Simulation summary

[r2SCAN+rVV10] HfF4 adsorbed on TiN(111), with a full layer of O in the places of the next N, coverage 1.08 per nm², intact (remark: partly dissociated, with a bond stretched by over 18%; an idealized termination; at best metastable, as a reacted form is lower in r2SCAN+rVV10; a bond of the surface opens): Bader charge on the adsorbate (net, positive for electron loss) = -0.01 e, ΔΦ = 0.07 eV
[rev-vdW-DF2//r2SCAN+rVV10] dried amorphous SiO2, with strained, exposed Si and 1.4 free OH per nm², reaction HfCl4 → HfCl3* + Cl* at a full inhibitor layer of aniline (bound by aniline → C6H6N* + H*; 1.4 per nm²), less one molecule per cell,, 1.45 nm² cell (remark: not checked against measurements; one patch of a glass that a learned potential made; the slab has a lower form): apparent activation energy relative to the separated reactants = -0.47 eV, reaction barrier from the adsorbed state = 0.75 eV, transition-state destabilization by the inhibitor (positive if raised), inhibited minus uninhibited surface at their respective best sites = 0.13 eV, energy change of reaction from isolated reactants to adsorbed products = -2.82 eV